Simulation summary

Calculations on the (11-20) surface of rhombohedral TiCuO<sub>2</sub> (space group #166) (4.4 Å thin film) with PBEsol yield a calculated band gap of 0.0 eV.